First-principles data

| Crystal | Symmetry | Method | Volume [Å³/atom] |
|---|---|---|---|
| AcAuN | C2/m | r2SCAN+rVV10 | 21.9 |